Simulation summary

| compound | symmetry | case | theory | remark | ⁹¹Zr anisotropic hyperfine coupling constant b (A∥ = a + 2b) [MHz] |
|---|---|---|---|---|---|
| monoclinic ZrO₂ | P2₁/c | Mg dopant on a Zr site complexed with a Ta dopant on a Zr site, charge -2, spin 1/2, about C1 symmetry, nucleus: Zr with 7 O at 2.06 to 2.28 Å, 3.45 Å from the atom with the most spin | hybrid DFT (HSE06) | hardly checked against measurements for such a metal; the isotropic part lacks core polarization | 0.54 |